K2Au (Fm-3m) by PBE -> magnetic moment 0.17 μB/atom